DFT results

Task: estimate the strained cells' levels (r2SCAN, without spin-orbit coupling) result for MgZnSeS in #156.
Answer: electron deformation potential 4.6 eV

Q: What does the Boltzmann equation for a metal (on r2SCAN's electron-phonon coupling, with PBEsol's spin-orbit correction) give for ZrCuSn₂ in #129?
A: The electron MFP at 300 K (r²SCAN, incl. SOC correction if any) is 5.5 nm, the phonon-limited electrical resistivity at 300 K (r2SCAN, including any spin-orbit correction) is 31.64 μΩ-cm, the r2SCAN resistivity of a square wire of width 8 nm at 300 K, including any spin-orbit correction is 45.5 μΩ-cm, the Drude relaxation time at 300 K is 8.32 fs, the resistivity anisotropy ρ_max/ρ_min (r2SCAN, with any spin-orbit correction) is 1.97 and the electrical resistivity due to phonon scattering at 300 K in the direction of highest conductivity (r²SCAN plus any spin-orbit coupling correction) is 26.45 μΩ-cm.

Q: What does r2SCAN meta-GGA give for Cu₅GeP in #123?
A: The minimum eigenvalue of the electron-phonon resistivity tensor ρe-ph at 300 K is 9.21 μΩ-cm.

Task: estimate the r2SCAN meta-GGA result for a CaCuSi₂(110) slab in #63.
Answer: E_surf 0.86 J m⁻²

Task: estimate the r2SCAN+rVV10 result for YSc₂Te in #63.
Answer: ρ_calc 5.01 g cm⁻³, E_compound − E_competing phases 39 meV atom⁻¹, cohesive energy 4.56 eV/atom and D(EF) 0.76 per eV per atom

Task: estimate the Boltzmann equation in r2SCAN+rVV10 result for Cu₂ZnGeTeS₃ in #8.
Answer: relative coherence contribution to the lattice thermal conductivity at 300 K (BTE, r2SCAN) 1.57 %, max-to-min anisotropy ratio of the phonon thermal conductivity at 300 K from r²SCAN BTE calculations 1.30, lowest directional κL at 300 K (r2SCAN, phonon BTE) 6.10 W/m-K, ⟨Γ/ω⟩ (phonon BTE, r2SCAN, 300 K) 2.32 % and κl,avg (300 K, phonon BTE, r2SCAN) 6.85 W/m-K

Task: estimate the HSEsol result for Zn₃PBr₂Cl in #6.
Answer: mean atomic volume 25.5 Å^3/atom

Q: What does AMSET without the carriers' screening of phonons (r2SCAN's bands fitted to HSE06's, with spin-orbit coupling) give for In4SnS8 in R3m?
A: The ratio of POP to total scattering rate for holes in the pristine crystal at T = 600 K is 84 %, the best-to-worst-axis S²σ ratio at 600 K from AMSET, at the hole concentration that maximises the best-axis S²σ is 1.4, the doping-optimised p-type AMSET power factor along the most favourable axis at 600 K is 8.4 μW/(cm K²), the AMSET-predicted p-type electrical conductivity at a carrier density of 10¹⁹ cm⁻³ and T = 600 K is 2 S/cm and the μp from AMSET at 600 K and 10¹⁹ holes/cm³ is 1 cm²/(V s).

Task: estimate the Boltzmann equation in r2SCAN+U result for MoP₂O₇ in #5 (remark: without scattering by spins).
Answer: κ_lat anisotropy ratio (max/min) at 300 K from BTE calculations using r2SCAN with a Hubbard U correction 2.51, lattice thermal conductivity along the least conductive direction at 300 K (BTE, r2SCAN+U) 4.43 W/m-K and r2SCAN+U BTE lattice thermal conductivity κ_lat at 300 K, averaged over x, y and z 7.90 W/m-K

Q: What does r2SCAN meta-GGA give for Ta₅Ge₃B in #193?
A: The formation enthalpy is -0.50 eV/atom.

Q: What does r2SCAN meta-GGA give for Pb₂PtO₆ in #58?
A: The G-modulus is 65 GPa and the Young's modulus (Y) is 170 GPa.

Task: estimate the r2SCAN meta-GGA result for Sr₂RuTaO₆ in #123.
Answer: ρ_calc 7.22 g cm⁻³, E_compound − E_competing phases 49 meV atom⁻¹, cohesive energy 6.21 eV/atom and D(EF) 0.18 per eV per atom

Q: What does r2SCAN meta-GGA give for Sr₆In₂N in #2?
A: The bulk elastic modulus is 25 GPa.

Q: What does r2SCAN meta-GGA give for Mn₃FeGe₂ in #38?
A: The formation enthalpy is -0.09 eV/atom.

Q: What does r2SCAN meta-GGA give for the (01-12) surface of YNbNi2Sn2 in R3m (no spin)?
A: The E_surf is 1.71 J m⁻².

Q: What does DD-RSH-CAM with spin-orbit coupling give for hafnium carbodiimide in #60?
A: The calculated DD-RSH-CAM minimum direct gap minus fundamental gap is 0.00 eV.

Task: estimate the r2SCAN+rVV10 result for magnesium scandium sulfide thiospinel (temperature: 300).
Answer: phonon thermal conductivity along the c axis at 300 K from r2SCAN Boltzmann transport calculations 10.44 W/m-K

Q: What does r2SCAN meta-GGA give for HfB₂O₅ in #14?
A: The net magnetic moment μ is 0.00 μB/atom.

Task: estimate the r2SCANh result for BaSn(BO3)2 in R-3.
Answer: calculated min. direct gap 5.85 eV, ρ_calc 4.84 g cm⁻³ and E_compound − E_competing phases -17 meV atom⁻¹

Task: estimate the HSE06, of the electrons alone, at long wavelengths result for LaCu₃Se₃ in #162.
Answer: double refraction 0.134 and refr. index 2.857

Task: estimate the r2SCAN meta-GGA result for NaSr₃RuO₆ in #167.
Answer: net magnetic moment μ 0.00 μB/atom

Q: What does r2SCAN+D4 give for Cu₂SiSe₃ in #144?
A: The wavenumber of the softest optical phonon is 48 cm-1, the highest Γ-point phonon frequency including LO–TO splitting is 443 cm-1, the combined spectral width of the hyperbolic regions is 50.5 cm-1 and the ω_min of the polar optical modes is 289 cm-1.

Q: What does r2SCAN+rVV10 give for MgMnGa₄Se₈ in #81?
A: The bulk elastic modulus is 41 GPa.

Q: What does perturbation theory (r2SCAN) give for Rb2CuTaTe4 in Fddd (temperature: 600, bands: hse06, carriers: electrons, doping: 19)?
A: The optical dielectric constant (AMSET input) is 5.6.